{"compound": "hydroxylated α-Al2O3(0001) slab carrying 15.3 bridging OH groups per square nanometre", "system": "reaction O-H* + Sn(iPr)(NMe2)3 → O-Sn(iPr)(NMe2)2* + HNMe2 (first ligand exchange), 1.37 nm² cell", "method": "r2SCAN+rVV10", "remark": "the saddle may be that of another motion", "vibrational zero-point contribution to the energy barrier from the adsorbed state [eV]": 0.01, "ZPE contribution to the barrier height measured from the separated reactants [eV]": 0.01}
{"compound": "CH3OH* → CH3O* + H* on Ir(111) precovered with 2.9 PF3/nm²", "system": "1.03 nm² cell", "method": "harmonic transition-state theory on optB88-vdW//rev-vdW-DF2", "remark": "the same calculation in rev-vdW-DF2 missed its lab check on clean surfaces' barriers; any barrier to entering the layer is left out", "log10 of the reactive sticking probability at 300 °C, assuming no blocking by the layer": -3.4}
{"compound": "Si dangling bond back-bonded to two Si and one O near the HfSiO4/Si(001) interface", "system": "0.7 Å into the Si from interface 1, the upper (001) face of Si against HfSiO4, total charge 0, reaction: Si-H + HF → Si-F + H2", "method": "HISS", "remark": "one path at one site in one model; not checked against measurements", "Ea (forward) [eV]": 0.64, "reverse activation energy [eV]": 1.67, "energy difference between final and initial states, E_f − Ei [eV]": -1.04}
{"compound": "h-BN", "space_group": "P63/mmc", "system": "Be on B's site, at the measured lattice, charge -1, atom: B with 3 N at 1.40 to 1.47 Å, 2.5 Å from the defect", "method": "r2SCAN ΔSCF", "remark": "such values missed their lab check, which had only other elements", "binding-energy shift of the B 1s photoemission peak from its position in the defect-free material [eV]": -1.41, "initial-state contribution to the B 1s core-level shift relative to the perfect crystal [eV]": -1.42, "final-state contribution to the B 1s core-level shift relative to the perfect crystal [eV]": 0.01}
{"compound": "Zr substituting for one N atom 4.8 Å below the N-terminated (10-11) surface of TaN in the ε phase", "system": "Zr relaxes off the site", "method": "rev-vdW-DF2", "remark": "metastable, as a structure with a displaced host atom lies over 1 eV lower", "height of the zirconium atom over the uppermost atoms of the pristine surface [Å]": -4.54, "deviation of the zirconium atom from the regular lattice position [Å]": 0.97, "shortest Zr–N distance [Å]": 2.31, "shortest Zr–Ta distance [Å]": 2.31, "Zr Bader charge [e]": 0.45, "greatest distance moved by a host atom [Å]": 0.75}
{"compound": "zirconium monocarbide (ZrC)", "space_group": "Fm-3m", "system": "gold incorporated on the carbon sublattice", "method": "PBEsol on r2SCAN geometries", "remark": "not checked against measurements", "dissolution energy of Au with bulk Au and diamond as reference states [eV]": 3.72}
{"compound": "β-Si3N4(0001) (clean, reconstructed surface)", "system": "one impact of a neutral 5 eV H atom, incident along the normal, on a line that passes 1.78 Å from N 0.8 Å below the top and 0.46 Å from Si 1.9 Å below the top, slab at 0 K, depths below the host's highest atom, negative above it", "method": "r2SCAN molecular dynamics", "remark": "one trajectory, not a mean", "projectile depth d(t = 0.3 fs) [Å]": -1.46, "projectile depth d(t = 2.3 fs) [Å]": -0.83, "projectile depth d(t = 4.3 fs) [Å]": -0.20, "projectile depth d(t = 6.4 fs) [Å]": 0.43, "projectile depth d(t = 8.7 fs) [Å]": 0.90, "projectile depth d(t = 10 fs) [Å]": 0.88}
{"compound": "net reaction MoF5 (gas) + 5/4 N2H4 (gas) ⟶ MoN (solid) + 3/4 N2 (gas) + 5 HF (gas)", "method": "optB88-vdW//rev-vdW-DF2", "remark": "this method missed its lab check, putting depositions too far uphill", "ΔE_rxn (electronic) [eV]": -0.54, "ΔG_rxn (200 °C, each gas at 1 bar) [eV]": -2.83, "ΔG_rxn (300 °C, each gas at 1 bar) [eV]": -3.25, "ΔG_rxn (400 °C, each gas at 1 bar) [eV]": -3.67}
{"compound": "substitutional H at the Si site 4.2 Å below the Ru/Si-terminated CsCl-type RuSi(110) surface", "system": "H sits at the side of the vacancy, whose formation is included", "method": "rev-vdW-DF2", "remark": "this method missed its lab check on pure metals", "defect formation energy of substitutional H at Si site, referenced to gaseous ½ H2 and elemental solid Si [eV]": 1.83}
{"compound": "tantalum monocarbide (TaC)", "space_group": "Fm-3m", "system": "Mg impurity, rich limits set by the pure elements or spontaneous vacancies, ignoring other compounds", "method": "r²SCAN", "remark": "not checked against measurements", "equilibrium interstitial diffusion activation energy Q in the Ta-rich limit, measured from its lowest-energy site [eV]": 11.13, "equilibrium interstitial diffusion activation energy Q in the C-rich limit, measured from its lowest-energy site [eV]": 11.76}
{"compound": "gaseous AlH(NiPr2)", "system": "name: (diisopropylamido)hydridoaluminium", "method": "binary-encounter-Bethe (BEB) theory on G0W0 levels//ωB97X-D3(BJ)", "remark": "not checked against measurements", "total electron-impact ionization cross section at 50 eV [Å²]": 23.2, "total electron-impact ionization cross section at 70 eV [Å²]": 24.1, "total electron-impact ionization cross section at 100 eV [Å²]": 23.1, "total electron-impact ionization cross section at 200 eV [Å²]": 17.9, "total electron-impact ionization cross section at 500 eV [Å²]": 10.3, "total electron-impact ionization cross section at 1000 eV [Å²]": 6.19}
{"compound": "hafnium zirconate (HfZrO4)", "space_group": "Pc", "system": "titanium incorporated on the hafnium sublattice, net spin 1 μB at charge -1 and 2 μB at charge -2", "method": "HSE06", "remark": "such values missed their lab check", "relaxation energy in charge state -1, from the equilibrium geometry of charge state -2 [eV]": 0.94, "Huang–Rhys factor in charge state -1, starting from the geometry of charge state -2": 15, "effective harmonic phonon energy of the q = -1 potential energy curve in the -1/-2 configuration coordinate diagram [meV]": 54, "relaxation energy in charge state -2, from the equilibrium geometry of charge state -1 [eV]": 0.83, "Huang–Rhys factor in charge state -2, starting from the geometry of charge state -1": 15, "effective harmonic phonon energy of the q = -2 potential energy curve in the -1/-2 configuration coordinate diagram [meV]": 49}
{"compound": "bare InAs(110)", "system": "band of the umbrella of CH3 bonded to N (mixed with the antisymmetric deformation of CH3 bonded to Si; 2 modes per cell) at the reacting site after the step SiMe3(NMe2) → SiMe3* + NMe2*, 1.6 nm² cell", "method": "rev-vdW-DF2", "remark": "not checked against measurements; the product may have lower forms", "absolute IR intensity A per cell (E-field perpendicular to the surface) [km/mol]": 5.1}
{"compound": "gallium(III) arsenide (GaAs)", "system": "pair made of silicon incorporated on the gallium sublattice and beryllium incorporated on the gallium sublattice, charge 0", "method": "r²SCAN", "Bader effective charge of an individual As atom at a distance of 1.3 Å from the defect center [e]": -0.94, "average Bader charge of 2 As atoms 3.0 Å from the defect center [e]": -0.91, "average Bader charge of 2 As atoms 3.1 Å from the defect center [e]": -0.75, "average Bader charge of 4 Ga atoms 3.4 Å from the defect center [e]": 0.66, "Bader effective charge of an individual As atom at a distance of 4.1 Å from the defect center [e]": -0.91, "Bader effective charge of an individual As atom at a distance of 4.2 Å from the defect center [e]": -0.74}
{"compound": "clean Ge(001)-(2×1)", "system": "reaction SiH3CH3(g) → SiH3* + CH3* (dissociative adsorption; the two halves go to neighbouring atoms of two dimers in one row) at whichever two nearby dimer atoms give the lowest path (bare Ge and bare Ge), 2.56 nm² cell", "method": "HSE06-D3(BJ)//r2SCAN+rVV10", "remark": "r2SCAN+rVV10 missed its lab check on barriers; a lower path may exist", "forward reaction barrier from the adsorbed state [eV]": 1.41, "apparent activation energy (TS relative to the separated reactants) [eV]": 0.78, "reverse activation energy [eV]": 2.06, "effective energy barrier (largest climb from any state to any later state on the path) [eV]": 1.41}
{"compound": "perovskite CaTiO3 with 1 Bi for Ca and 1 Li for Ca in 8 formula units", "system": "lowest arrangement found, stress-free, space group Pm", "method": "r2SCAN+rVV10", "remark": "not checked against measurements", "O contribution to the valence band maximum": 0.79, "Bi contribution to the valence band maximum": 0.17, "Ti character of the CBM": 0.95}
{"compound": "cubic indium sesquioxide", "system": "silicon incorporated on the oxygen sublattice, charge +4, Si relaxed off the site, like an interstitial beside a vacancy, no free-carrier scattering", "method": "r2SCAN + T-matrix and Boltzmann transport", "remark": "this method missed its lab check on dopants that give free carriers; the defect's scattering is probably a little low", "300 K lattice thermal conductivity at a defect density of 1E17 cm-3 [W/(m K)]": 13.4, "phononic thermal conductivity at 300 K with 1 × 10¹⁸ defects per cubic centimeter [W/(m K)]": 13.1, "kL (300 K, defect conc. 1e19 cm⁻³) [W/(m K)]": 11.1, "κph (T = 300 K, N_def = 1 × 10²⁰ cm⁻³) [W/(m K)]": 6.38}
{"compound": "tetragonal strontium titanium oxide", "system": "chromium incorporated on the titanium sublattice, charge -1, spin 3/2, about C1 symmetry, nucleus: Cr with 6 O at 1.97 to 1.99 Å, part of the defect and with the most spin", "method": "PBEsol on HSE06 geometries", "remark": "not checked against measurements; some of the distortion may be the host's own; its structure isn't quite that of the measured centre", "nuclear quadrupole coupling e²qQ/h of ⁵³Cr [MHz]": 0.65}
{"compound": "α-quartz silicon dioxide", "system": "pair made of fluorine at an interstitial site and zirconium incorporated on the silicon sublattice, charge 0, spin 1/2, about C1 symmetry, nucleus: Zr with 4 O at 1.91 to 2.16 Å and 1 F at 2.07 Å, part of the defect, 2.16 Å from the atom with the most spin", "method": "PBEsol on HSE06 geometries", "remark": "the isotropic part is numerically unsure by about 3 MHz; the isotropic part lacks core polarization", "⁹¹Zr isotropic hyperfine coupling constant [MHz]": 15.0}
{"compound": "the aqueous half-reaction [TiCl3(OH)(H2O)2] + H⁺ + e⁻ ⇌ [TiCl3(H2O)3]", "method": "PBE0-D3(BJ)/SMD//B3LYP-D4 with no outer waters", "remark": "the same calculation in ωB97M-V/SMD missed its lab check; the method's mean absolute error on like measurements is 0.38 V", "standard reduction potential E° versus the standard hydrogen electrode [V]": 0.26}
{"compound": "non-crystalline In-Zn oxide of metal composition In:Zn = 5:1", "system": "Zn atom (bonded to 5 O; 3.78 Å from the defect) at an O vacancy (charge +2; the missing O was bonded to 2 In and 1 Zn; nearest metals Zn at 2.3 Å, In at 2.3 Å, In at 2.5 Å, Zn at 3.0 Å and Zn at 3.1 Å)", "method": "r²SCAN", "remark": "such values missed their lab check; a learned potential made the glass", "⁶⁷Zn C_Q [MHz]": 20.2, "quadrupolar asymmetry parameter ηQ": 0.79}
{"compound": "gas-phase proton-transfer reaction BBrF2 + HF → BF3 + HBr", "method": "transition-state theory with Eckart tunneling on r2SCAN-D4//ωB97X-D3(BJ)", "remark": "the same calculation in ωB97M-V missed its lab check on rates", "log₁₀[k∞(100 °C)/(cm³ molec⁻¹ s⁻¹)]": -16.2, "log₁₀[k∞(200 °C)/(cm³ molec⁻¹ s⁻¹)]": -15.5, "log₁₀[k∞(300 °C)/(cm³ molec⁻¹ s⁻¹)]": -15.1, "log₁₀[k∞(400 °C)/(cm³ molec⁻¹ s⁻¹)]": -14.7}
{"compound": "ZnSe", "space_group": "F-43m", "system": "in tension along [111], other stresses relaxed", "method": "HSE06 on r2SCAN geometries", "remark": "on a coarse k-mesh that may miss the band edges", "band-gap energy at the highest point of the r2SCAN stress–strain curve [eV]": 1.57}
{"compound": "F⁻-mediated scission, with NH4⁺ present, of the Ge-Ge σ bond in GeH(GeH3)2-GeH3 in water (cluster model of germanium)", "system": "3 further explicit waters, etchant at 1 mol/L, its parts already together, direct path with no adduct", "method": "r2SCAN-D4/SMD//B3LYP-D4", "remark": "this method missed its lab check; no saddle was found, so a constrained structure stands in for it; in ωB97M-V/SMD it lies below a neighboring minimum, so is no barrier from that side", "G_rel of the first TS (Ge-F forming, Ge-Ge breaking) at 25 °C, referenced to the free reactants [kJ mol⁻¹]": 149.0}
{"compound": "low-density a-InGaZnO4 model with ρ = 5.53 g·cm⁻³", "system": "Ga atom (bonded to 4 O; 3.87 Å from the defect) at an O vacancy with one H 4.3 Å away (charge +1; as H on metal; the missing O was bonded to 3 Ga and 1 Zn; the metals nearest to the vacant site are Ga at 2.1 Å, Zn at 2.2 Å, Ga at 2.4 Å, Ga at 2.5 Å and Ga at 3.1 Å)", "method": "r²SCAN", "remark": "such values missed their lab check; a learned potential made the glass; the structure isn't a minimum in HSE06", "C_Q(⁷¹Ga) [MHz]": 15.7, "quadrupolar asymmetry parameter ηQ": 0.08}
{"compound": "non-crystalline In-Zn oxide of metal composition In:Zn = 1:2", "system": "O atom (neighbours Zn at 1.89 Å (which has 3 O), Zn at 1.96 Å (4 O), Zn at 2.00 Å (4 O), Zn at 2.05 Å (4 O); 3.11 Å from the defect) at an O vacancy (charge 0; the missing O was bonded to 2 In and 2 Zn; nearest metals In at 1.5 Å, Zn at 1.9 Å, Zn at 2.4 Å, In at 2.5 Å and Zn at 2.9 Å)", "method": "r²SCAN", "remark": "such values missed their lab check; a learned potential made the glass; includes a lasting rearrangement of the glass", "¹⁷O NMR quadrupolar coupling parameter C_Q [MHz]": 2.31, "quadrupolar asymmetry parameter ηQ": 0.38}
{"compound": "5-fold site of α-AlF3(01-12)", "system": "ligand transfer F* + BCl3 → Cl* + BFCl2, which hands Cl to a top Al atom (originally bonded to 5 F; already with 1 Cl in place of as many F), 1.92 nm² cell", "method": "HSE06-D3(BJ)//r2SCAN+rVV10", "remark": "not checked against measurements", "energy of the most stable bound state found, relative to the separated reactants [eV]": -1.36}
{"compound": "amorphous In-Ga oxide (In:Ga = 2:1)", "system": "Ga atom (bonded to 4 O at 1.83 to 1.89 Å), defect-free, quenched sample 7", "method": "LAK on r2SCAN geometries", "remark": "such values missed their lab check; a learned potential made the glass; the sign means little, as η is near 1", "C_Q(⁷¹Ga) [MHz]": 13.5}
{"compound": "clean GaN(10-10) surface", "system": "recoil ejection of Ga from the surface, kick 25° from the outward normal at a random open azimuth to the Ga atom, which has 3 Ga-N bonds to the surface and lies 0.26 Å below the highest atom, 0.99 nm² cell at 0 K, one trajectory after a recoil of 10.73 eV", "method": "r2SCAN molecular dynamics", "largest force drawing Ga back toward the surface [eV/Å]": 4.07, "Ga height change z − z0 at the peak restoring force [Å]": 0.72, "trajectory angle to the surface normal upon detachment of the gallium [deg]": 33, "lateral kinetic energy of the Ga atom as it clears the surface [eV]": 0.50, "kinetic energy of the substrate when Ga clears the surface [eV]": 0.56, "Δr_max of the slab atoms as the ejected Ga comes clear [Å]": 0.57}
{"compound": "hydrogen-covered (11-20) surface of 4H-SiC", "system": "neutral S atom on C's site, 1.07 nm² cell", "method": "r2SCAN+rVV10", "Hirshfeld charge of the S atom (in the second atomic layer) [e]": 0.06, "Hirshfeld charge of the S atom (in the third atomic layer) [e]": 0.07, "Hirshfeld charge of the S atom (in the fifth atomic layer) [e]": 0.07}
{"compound": "β-Ga2O3", "space_group": "C2/m", "system": "Be on Ga's site next to Be on Ga's site, charge -1, spin 1/2, on the Ga site with 4 O at a mean 1.84 Å and the Ga site with 4 O at a mean 1.84 Å, about Cs symmetry, nucleus: Ga with 4 O at 1.83 to 1.87 Å, 3.45 Å from the atom with the most spin, mean of 2 alike", "method": "DD-PBE0 on HSE06 geometries", "nuclear quadrupole coupling constant (NQCC) of gallium-69 [MHz]": 18.5, "atomic spin population (Voronoi partitioning) [electrons]": -0.001}
{"compound": "the reaction AlH(Me-amd)* → Al(Me-amd)* + H* on Al-terminated Ni2Al3(10-11)", "system": "Me-amd: N,N'-dimethylacetamidinate", "method": "harmonic transition-state theory on optB88-vdW//rev-vdW-DF2", "remark": "the same calculation in rev-vdW-DF2 missed its lab check on barriers", "log10(kf/s⁻¹) at 200 °C": 1.7, "log10(kf/s⁻¹) at 300 °C": 3.7, "log10(kf/s⁻¹) at 400 °C": 5.1, "log10 of the reverse rate constant in s⁻¹ at 300 °C, per site at unit coverages": 5.3}